Calculated properties

crystal & symmetry & system & method & remark & surface energy [J/m2] \\
\hline
PdNi2Ge2 & Pm & (010) surface, 9.2 Å film & HSE06 & doubtful: it includes the strain energy of another functional's geometry & 1.51 \\